Calculated properties

When a Ga atom (neighbours O at 1.79, 1.83 and 1.88 Å; H at 1.57 Å; nearest metal Ga at 3.00 Å; 1.57 Å from the defect) at interstitial H (charge -1; as H on metal; nearest metals Ga at 1.6 Å, In at 2.3 Å, Zn at 2.7 Å, Ga at 3.0 Å and Ga at 3.0 Å) in low-density non-crystalline InGaZnO4 (mass density 4.75 g/cm³) is calculated with r2SCAN ΔSCF (remark: not checked against measurements; a learned potential made the glass; usually not the lowest form at this charge; includes a lasting rearrangement of the glass; without the cell's charged background, about 0.2 eV higher per unit of positive charge), the Ga 2p core-level binding energy shift relative to the Ga average in the defect-free film is -0.51 eV.
We ran HSE06 ΔSCF on r2SCAN geometries on a Ga atom (with a share of the trapped electrons; neighbours O at 1.89, 1.94 and 1.95 Å; nearest metal Ga at 2.37 Å; 3.26 Å from the defect) at interstitial H (charge -1; as a hydroxyl; nearest metals Ga at 2.4 Å, Ga at 2.7 Å, Ga at 2.8 Å, Ga at 2.9 Å and Ga at 3.1 Å) in amorphous Ga2O3 (a-Ga2O3) (remark: not checked against measurements; a learned potential made the glass; metals trap two of the electrons, and in HSE06 such forms are almost never as stable as charge +1; without the cell's charged background, about 0.2 eV higher per unit of positive charge) and found that its Ga 2p core-level binding energy shift relative to the Ga average in the defect-free film is -0.65 eV.